crystal & symmetry & system & functional & remark & result \\
\hline
zinc-blende GeSi & - & substitutional mercury impurity at the silicon site, an ordered alloy, charge +1, spin 3/2, about Td symmetry, nucleus: Si with 4 Ge at 2.40 Å, 6.8 Å from the atom with the most spin, mean of 12 alike, the lower in isotropic coupling's size of 2 such & PBEsol on HSE06 geometries & the ground state is unsure; probably depends on the cell's size; sensitive to the k-mesh; the isotropic part lacks core polarization & ²⁹Si a_iso 0.17 MHz; anisotropic ²⁹Si hyperfine constant b (A∥ = a + 2b) -0.17 MHz \\
ceria (CeO2) & Fm-3m & Bi on Ce's site & r²SCAN with HSE06 band edges & spin-orbit coupling matters here, and is left out; r2SCAN misplaces the host's 4f levels; the host's gap may be too narrow; this method missed its lab check & transition level ε(+1/-1) measured from the VBM 1.35 eV; transition level ε(+1/-1) measured down from the CBM 2.28 eV \\
amorphous multicomponent oxide with In, Ga and Zn cations in a mole ratio of 1:4:1 & - & Zn atom (neighbours O at 1.92, 1.99 and 2.00 Å; H at 1.78 Å; nearest metal In at 2.90 Å; 1.78 Å from the defect) at interstitial H (charge -1; as H on metal; nearest metals Zn at 1.8 Å, In at 1.9 Å, Ga at 2.9 Å, Zn at 2.9 Å and In at 3.1 Å) & LAK on r²SCAN geometries & such values missed their lab check; a learned potential made the glass; usually not the lowest form at this charge & ⁶⁷Zn quadrupole coupling C_Q (eQV_zz/h) 30.7 MHz; electric-field-gradient (EFG) asymmetry η 0.28 \\
cassiterite (tin dioxide) & - & substitutional tantalum impurity at the tin site adjacent to a substitutional aluminum impurity at the tin site, charge +1, spin 1/2, about Cs symmetry, nucleus: Ta with 6 O at 1.92 to 2.06 Å, part of the defect, 4.7 Å from the atom with the most spin & HSE06 & transition-metal guests' couplings missed their lab check; the PAW potential made test molecules' isotropic parts too large; the isotropic part lacks core polarization; in a test radical the isotropic part was over 25% off the all-electron value & ¹⁸¹Ta principal hyperfine constant of smallest magnitude -0.41 MHz; intermediate-magnitude principal value of the ¹⁸¹Ta hyperfine coupling tensor -0.61 MHz; principal ¹⁸¹Ta hyperfine coupling constant (largest in magnitude) -0.68 MHz \\
reaction Ru(chd)(CO)3* + O* → Ru(chd)(CO)2* + CO2* on Ru(10-15) & - & chd: 1,3-cyclohexadiene & r²SCAN+rVV10//rev-vdW-DF2 & the same calculation in rev-vdW-DF2 missed its lab check; the barrier may be far too high, as the path may not begin at the reactant's lowest pose; only an estimate, as no saddle converged & activation energy relative to the separately adsorbed reactants 1.41 eV \\
a Ge dangling bond (backed by three O) near the interface of nitrided GeO2 on Ge(001) & - & 5.1 Å into the amorphous GeO2 from interface 1, total charge 0, reaction: Ge• + HF → Ge-F + H & HSE06 & one path at one site in one model; an end point may not be fully relaxed; not checked against measurements & asymptotic reaction energy (separated reactants to separated products) 0.68 eV \\
gallium arsenide & F4̄3m & Si_Ga substitutional defect in the Ga core of a 60° full dislocation, Burgers vector 1/2⟨110⟩, line along ⟨110⟩, glide plane (111), core structure: glide set, with a 5/7 ring and a single period, one defect per 16.0 Å of line & HSE06 on r²SCAN geometries & not checked against measurements; includes the potential of a charged line, which depends on the cell & Fermi level above the bulk VBM at which the defect at the core changes between charge states +1 and -1 0.68 eV \\
diamond (carbon) & - & nitrogen at an interstitial site, net spin 1 μB at charge 0 and 0 μB at charge -1 & r²SCAN & - & mass-weighted lattice relaxation ΔQ between the 0 and -1 charge states 0.24 amu^½ Å; largest shift in atomic position between the relaxed 0 and -1 charge states 0.02 Å \\